{"formula": "W2Mo2Co", "sg": "Cm, #8", "xc": "HSE06", "N(E) within ~0.2 eV of EF [states/eV per atom]": 0.500, "electron spin polarization in an energy window around EF [%]": -0.61, "maximum site-projected spin moment [μB]": 2.114}